Relaxed structures from a DFT study of an adlayer of CH3 on Al-terminated NiAl(100)

They can include metastable forms and reference structures, such as a clean host or a free molecule. Learned potentials proposed many of the starting structures, and made any amorphous part.

A slab (Al48C14H42Ni36), relaxed in rev-vdW-DF2 with the first 48 atoms held:
140
Lattice="10.3862 0 0 -3.9947 9.5872 0 0 0 25" pbc="T T F"
Al 1.997 0.4 6
Al 5.992 1.198 6
Al -0.399 1.997 6
Al 3.595 2.796 6
Al 7.59 3.595 6
Al 1.198 4.394 6
Al 5.193 5.193 6
Al -1.198 5.992 6
Al 2.796 6.791 6
Al 6.791 7.59 6
Al 0.399 8.389 6
Al 4.394 9.188 6
Ni 0 0 7.44
Ni 3.995 0.799 7.44
Ni 7.989 1.598 7.44
Ni 1.598 2.397 7.44
Ni 5.593 3.196 7.44
Ni -0.799 3.995 7.44
Ni 3.196 4.794 7.44
Ni 7.19 5.593 7.44
Ni 0.799 6.392 7.44
Ni 4.794 7.19 7.44
Ni -1.598 7.989 7.44
Ni 2.397 8.788 7.44
Al 1.997 0.4 8.881
Al 5.992 1.198 8.881
Al -0.399 1.997 8.881
Al 3.595 2.796 8.881
Al 7.59 3.595 8.881
Al 1.198 4.394 8.881
Al 5.193 5.193 8.881
Al -1.198 5.992 8.881
Al 2.796 6.791 8.881
Al 6.791 7.59 8.881
Al 0.399 8.389 8.881
Al 4.394 9.188 8.881
Ni 0 0 10.321
Ni 3.995 0.799 10.321
Ni 7.989 1.598 10.321
Ni 1.598 2.397 10.321
Ni 5.593 3.196 10.321
Ni -0.799 3.995 10.321
Ni 3.196 4.794 10.321
Ni 7.19 5.593 10.321
Ni 0.799 6.392 10.321
Ni 4.794 7.19 10.321
Ni -1.598 7.989 10.321
Ni 2.397 8.788 10.321
Al 2.011 0.437 11.729
Al 7.589 3.552 11.737
Al 1.223 4.364 11.737
Al 5.184 5.171 11.744
Al 2.828 6.789 11.725
Al 6.788 7.601 11.68
Al 0.419 8.408 11.739
Al 5.938 1.174 11.769
Al -0.434 2.028 11.764
Al 3.585 2.779 11.78
Al -1.193 6.054 11.772
Al 4.403 9.176 11.763
Ni -0.794 4.115 13.013
Ni 7.846 1.511 13.138
Ni 7.187 5.531 13.085
Ni 0.885 6.396 13.087
Ni -1.575 8.097 13.083
Ni 0.038 0.062 13.194
Ni 3.168 4.769 13.247
Ni 4.82 7.189 13.221
Ni 3.949 0.774 13.317
Ni 1.586 2.376 13.304
Ni 5.626 3.16 13.278
Ni 2.381 8.737 13.265
Al 6.917 7.533 14.322
H 0.236 2.583 14.495
H 9.406 1.54 14.606
Al 3.628 2.901 14.623
Al 7.763 3.595 14.559
Al 1.032 4.551 14.619
Al 5.284 5.207 14.558
Al 2.848 6.709 14.595
Al 0.302 8.177 14.617
Al 5.976 1.127 14.73
C 0.137 1.458 14.703
Al 4.416 9.116 14.668
Al 2.02 0.317 14.783
H 0.313 1.325 15.774
H 6.716 5.658 16.14
H 2.29 7.638 16.313
H 3.561 2.028 16.366
H -1.287 7.521 16.532
C -0.192 7.527 16.468
C 7.94 3.568 16.551
C 0.737 4.153 16.565
H 0.138 6.49 16.568
C 4.916 9.351 16.604
C 5.92 0.773 16.713
H 0.676 3.071 16.739
C 5.751 5.712 16.667
C 2.025 0.309 16.811
C 2.757 6.767 16.819
H 5.948 9.012 16.777
H 8.874 0.827 16.883
H 8.663 2.802 16.865
C 3.708 3.013 16.864
H -0.232 4.568 16.858
H 5.591 6.772 16.918
H 2.423 9.414 16.944
H 6.981 3.329 17.027
H 8.281 4.528 16.964
H 4.892 0.671 17.08
Al 3.839 5.034 17.087
H 1.538 1.2 17.239
H -2.527 9.031 17.197
H 3.021 0.248 17.265
H 6.421 1.53 17.331
H 1.451 4.544 17.299
H 0.228 8.116 17.299
H 4.289 8.836 17.337
H 4.663 2.843 17.385
H 1.935 6.442 17.47
H 3.503 7.267 17.452
H 2.9 2.939 17.609
H 6.012 5.174 17.597
H 7.316 6.839 18.652
C 3.846 5.034 19.068
H -0.056 5.336 19.297
H -3.431 8.416 19.396
H 4.831 0.104 19.505
H 4.59 4.314 19.453
H 2.876 4.744 19.503
H 4.106 6.02 19.49
C -2.848 7.49 19.513
H 3.201 0.789 19.734
Al -0.907 7.766 19.699
H 1.291 6.382 19.824
C 0.218 6.174 19.958
C -0.128 9.546 20.018
H 7.147 6.96 20.399
H 0.1 5.806 20.993
H 4.075 0.067 21.098

A slab (Al48C14H42Ni36), relaxed in rev-vdW-DF2 with the first 48 atoms held:
140
Lattice="10.3862 0 0 -3.9947 9.5872 0 0 0 25" pbc="T T F"
Al 1.997 0.4 6
Al 5.992 1.198 6
Al -0.399 1.997 6
Al 3.595 2.796 6
Al 7.59 3.595 6
Al 1.198 4.394 6
Al 5.193 5.193 6
Al -1.198 5.992 6
Al 2.796 6.791 6
Al 6.791 7.59 6
Al 0.399 8.389 6
Al 4.394 9.188 6
Ni 0 0 7.44
Ni 3.995 0.799 7.44
Ni 7.989 1.598 7.44
Ni 1.598 2.397 7.44
Ni 5.593 3.196 7.44
Ni -0.799 3.995 7.44
Ni 3.196 4.794 7.44
Ni 7.19 5.593 7.44
Ni 0.799 6.392 7.44
Ni 4.794 7.19 7.44
Ni -1.598 7.989 7.44
Ni 2.397 8.788 7.44
Al 1.997 0.4 8.881
Al 5.992 1.198 8.881
Al -0.399 1.997 8.881
Al 3.595 2.796 8.881
Al 7.59 3.595 8.881
Al 1.198 4.394 8.881
Al 5.193 5.193 8.881
Al -1.198 5.992 8.881
Al 2.796 6.791 8.881
Al 6.791 7.59 8.881
Al 0.399 8.389 8.881
Al 4.394 9.188 8.881
Ni 0 0 10.321
Ni 3.995 0.799 10.321
Ni 7.989 1.598 10.321
Ni 1.598 2.397 10.321
Ni 5.593 3.196 10.321
Ni -0.799 3.995 10.321
Ni 3.196 4.794 10.321
Ni 7.19 5.593 10.321
Ni 0.799 6.392 10.321
Ni 4.794 7.19 10.321
Ni -1.598 7.989 10.321
Ni 2.397 8.788 10.321
Al 2.04 0.417 11.749
Al -0.424 2.029 11.733
Al 1.245 4.397 11.728
Al 5.173 5.133 11.726
Al -1.212 5.995 11.75
Al 2.757 6.769 11.738
Al 6.768 7.648 11.677
Al 4.387 9.2 11.746
Al 5.987 1.165 11.759
Al 3.625 2.765 11.777
Al 7.62 3.619 11.78
Al 0.394 8.373 11.763
Ni 7.093 5.737 13.048
Ni 0.04 0.13 13.093
Ni -0.657 4.027 13.088
Ni 4.724 7.112 13.06
Ni 1.62 2.412 13.197
Ni 5.611 3.144 13.198
Ni 3.213 4.741 13.23
Ni 0.772 6.371 13.208
Ni -1.629 8.005 13.186
Ni 2.39 8.731 13.215
Ni 4.051 0.733 13.273
Ni 7.956 1.563 13.252
H 6.716 3.902 14.408
Al 6.693 7.688 14.397
Al 4.495 9.078 14.509
Al -0.347 2.03 14.633
H 8.143 3.184 14.622
Al 5.131 5.308 14.637
Al -1.36 5.872 14.577
Al 1.987 0.391 14.672
Al 3.607 2.751 14.665
C 7.078 2.856 14.718
Al 1.205 4.398 14.673
Al 2.752 6.782 14.664
Al 0.312 8.285 14.685
Al 6.059 0.978 14.843
H 6.895 2.8 15.797
C 5.486 8.55 16.243
H 6.437 7.973 16.391
C -0.91 2.218 16.541
C -1.846 5.572 16.502
C 4.068 2.506 16.587
H 7.989 4.632 16.578
C 5.444 5.197 16.602
C -0.026 7.929 16.622
C 1.876 0.498 16.674
H 8.493 1.774 16.696
C 1.388 4.263 16.654
C 2.819 6.984 16.655
H 5.734 9.504 16.715
C 6.468 0.714 16.815
H 4.155 1.443 16.807
H 5.025 2.955 16.843
H -0.996 3.281 16.782
H -1.1 7.924 16.81
H 6.189 4.439 16.856
H 2.394 4.566 16.949
H -2.491 6.382 16.872
H 0.354 6.94 16.872
H 2.714 8.034 16.927
H 4.786 7.999 16.872
H 7.422 0.201 17.001
H 1.58 1.5 16.988
H 1.232 3.242 17.008
H 5.801 6.134 17.042
H 2.855 0.322 17.113
H 4.524 4.921 17.125
H -0.955 5.52 17.137
H 2.002 6.457 17.14
H 3.73 6.598 17.11
H 0.687 4.897 17.206
H -2.796 9.373 17.152
H 6.543 1.685 17.328
H -0.238 1.779 17.285
H 3.324 2.914 17.278
H 0.426 8.632 17.327
H 5.711 0.151 17.365
H 7.95 3.061 18.953
H 6.283 7.195 19.069
H -2.569 8.113 19.076
H 6.369 3.859 19.187
H 0.367 6.535 19.389
C 7.415 3.833 19.529
Al -2.066 5.582 19.456
C 7.284 7.26 19.526
H 0.418 4.763 19.593
C -0.139 5.675 19.859
H 7.399 3.477 20.575
H 7.121 7.529 20.585
H -0.021 5.808 20.95
